1. amorphous InGaZnO4, O atom (bonded to 2 Ga and 1 Zn; 2.83 Å from the defect) at an O vacancy holding two H (charge +2; as one H on metal and a hydroxyl; the missing O was bonded to 1 In, 1 Ga and 1 Zn; nearest metals Ga at 1.8 Å, In at 2.4 Å, Zn at 2.5 Å, Zn at 3.0 Å and Ga at 3.6 Å): LAK on r2SCAN geometries (remark: such values missed their lab check; a learned potential made the glass) ¹⁷O NMR quadrupolar coupling parameter C_Q 4.49 MHz
2. a-In–Ga–Zn–O with cation ratio In:Ga:Zn = 3:1:2, O atom (bonded to 1 In and 3 Zn; 3.95 Å from the defect) at an O vacancy (charge +2; the missing O was bonded to 2 In and 1 Ga; nearest metals In at 2.3 Å, In at 2.4 Å, Ga at 2.6 Å, Zn at 3.4 Å and Ga at 3.5 Å): r2SCAN (remark: such values missed their lab check; a learned potential made the glass; the sign means little, as η is near 1) ¹⁷O NMR quadrupolar coupling parameter C_Q 2.80 MHz, asymmetry parameter η of the electric field gradient tensor 0.96
3. a-In–Ga–Zn–O with cation ratio In:Ga:Zn = 3:1:1, O atom (bonded to 1 In and 2 Ga; to 1 In, 1 Ga and 1 Zn without the defect; 2.66 Å from the defect) at an O vacancy holding two H (charge 0; as two H on metals; the missing O was bonded to 2 In and 2 Zn; nearest metals Zn at 1.9 Å, In at 2.2 Å, Zn at 2.5 Å, In at 2.5 Å and Zn at 3.0 Å): r2SCAN (remark: such values missed their lab check; a learned potential made the glass) ¹⁷O NMR quadrupolar coupling parameter C_Q 5.59 MHz, asymmetry parameter η of the electric field gradient tensor 0.38
4. amorphous In-Ga mixed oxide with a molar In-to-Ga ratio of 2:1, O atom (neighbours Ga at 1.91 Å (which has 4 O), Ga at 1.97 Å (5 O), In at 2.23 Å (5 O), In at 2.26 Å (5 O); 2.9 Å from the defect) at an O vacancy (charge +2; the missing O was bonded to 2 In and 1 Ga; nearest metals Ga at 1.8 Å, In at 2.5 Å, In at 2.6 Å, In at 2.9 Å and In at 3.4 Å): HSE06 on r2SCAN geometries (remark: such values missed their lab check; a learned potential made the glass; includes a lasting rearrangement of the glass) ¹⁷O NMR quadrupolar coupling parameter C_Q -3.10 MHz, asymmetry parameter η of the electric field gradient tensor 0.21
5. a-In–Ga–Zn–O with cation ratio In:Ga:Zn = 1:1:2, O atom (neighbours Zn at 2.00 Å (which has 4 O), In at 2.17 Å (5 O), In at 2.27 Å (5 O), In at 2.28 Å (5 O); 2.82 Å from the defect) at an O vacancy (charge +2; the missing O was bonded to 1 In, 1 Ga and 2 Zn; nearest metals Zn at 1.8 Å, In at 2.3 Å, Zn at 2.5 Å, Zn at 3.0 Å and Ga at 3.1 Å): LAK on r2SCAN geometries (remark: such values missed their lab check; a learned potential made the glass; includes a lasting rearrangement of the glass) ¹⁷O NMR quadrupolar coupling parameter C_Q -2.62 MHz, asymmetry parameter η of the electric field gradient tensor 0.83
6. a-In–Ga–Zn–O with cation ratio In:Ga:Zn = 4:1:1, O atom (bonded to 1 In, 1 Ga and 1 Zn; 3.79 Å from the defect) at an O vacancy holding one H (charge +1; as H on metal; the missing O was bonded to 4 In; nearest metals In at 2.0 Å, In at 2.1 Å, In at 2.2 Å, In at 2.8 Å and In at 3.7 Å): LAK on r2SCAN geometries (remark: such values missed their lab check; a learned potential made the glass) ¹⁷O NMR quadrupolar coupling parameter C_Q 4.14 MHz
7. a-In–Ga–Zn–O with cation ratio In:Ga:Zn = 1:3:6, O atom (bonded to 2 Ga and 2 Zn; 3.70 Å from the defect) at interstitial H (charge -1; as a hydroxyl; nearest metals Zn at 2.4 Å, Ga at 2.4 Å, Zn at 2.6 Å, Ga at 2.9 Å and Zn at 3.2 Å): HSE06 on r2SCAN geometries (remark: such values missed their lab check; a learned potential made the glass; it may ionize in a larger cell; metals trap two of the electrons, and in HSE06 such forms are almost never as stable as charge +1; the sign means little, as η is near 1) ¹⁷O NMR quadrupolar coupling parameter C_Q -2.62 MHz
8. amorphous In-Zn mixed oxide with a molar In-to-Zn ratio of 1:1, O atom (bonded to 3 In and 1 Zn; 3.81 Å from the defect) at an O vacancy (charge +2; the missing O was bonded to 3 In and 1 Zn; nearest metals Zn at 2.1 Å, In at 2.2 Å, In at 2.5 Å, In at 2.7 Å and Zn at 3.4 Å): r2SCAN (remark: such values missed their lab check; a learned potential made the glass) ¹⁷O NMR quadrupolar coupling parameter C_Q -2.00 MHz, asymmetry parameter η of the electric field gradient tensor 0.41
9. a-In–Ga–Zn–O with cation ratio In:Ga:Zn = 2:1:2, O atom (bonded to 1 In, 1 Ga and 2 Zn; 3.05 Å from the defect) at an O vacancy (charge 0; the missing O was bonded to 1 In, 1 Ga and 1 Zn; nearest metals Ga at 1.6 Å, Zn at 1.6 Å, In at 2.0 Å, In at 3.5 Å and Ga at 3.6 Å): LAK on r2SCAN geometries (remark: such values missed their lab check; a learned potential made the glass) ¹⁷O NMR quadrupolar coupling parameter C_Q 2.62 MHz
10. amorphous In-Ga-Zn oxide (In:Ga:Zn = 10:1:1), O atom (bonded to 4 In; to 3 In without the defect; 3.42 Å from the defect) at an O vacancy holding one H (charge -1; as H on metal; the missing O was bonded to 2 In and 1 Ga; nearest metals Ga at 2.0 Å, In at 2.7 Å, In at 3.0 Å, In at 3.1 Å and In at 3.4 Å): HSE06 on r2SCAN geometries (remark: such values missed their lab check; a learned potential made the glass; it may ionize in a larger cell; metals trap two of the electrons, and in HSE06 such forms are almost never as stable as charge +1; includes a lasting rearrangement of the glass) ¹⁷O NMR quadrupolar coupling parameter C_Q 2.68 MHz
11. a-In–Ga–Zn–O with cation ratio In:Ga:Zn = 3:2:1, O atom (bonded to 1 In, 2 Ga and 1 Zn at 1.99 to 2.19 Å), defect-free quenched configuration #2: LAK on r2SCAN geometries (remark: such values missed their lab check; a learned potential made the glass) ¹⁷O NMR quadrupolar coupling parameter C_Q 3.25 MHz
12. a-In–Ga–Zn–O with cation ratio In:Ga:Zn = 4:2:3, O atom (bonded to 2 In, 1 Ga and 1 Zn; 3.47 Å from the defect) at interstitial H (charge -1; as a hydroxyl; nearest metals In at 2.6 Å, In at 2.7 Å, In at 2.8 Å, In at 2.8 Å and Zn at 3.1 Å): HSE06 on r2SCAN geometries (remark: such values missed their lab check; a learned potential made the glass; it may ionize in a larger cell; metals trap two of the electrons, and in HSE06 such forms are almost never as stable as charge +1; includes a lasting rearrangement of the glass) ¹⁷O NMR quadrupolar coupling parameter C_Q -2.31 MHz